LaScGe<sub>2</sub>O<sub>7</sub> [C2, no. 5]; DFT-r2SCAN (remark: signs depend on the cell's orientation); Pockels coefficient r<sub>63</sub>: 0.41 pm/V; Pockels coefficient r<sub>22</sub>: -0.39 pm/V
PtSiSb [Pbca, no. 61], at 600 K; DFT-r2SCAN; cubic-to-harmonic force ratio in percent at classical thermal displacements: 21; percent of heat-carrying phonon scattering due to four-phonon processes: 6; off-diagonal contribution to lattice thermal conductivity in percent: 2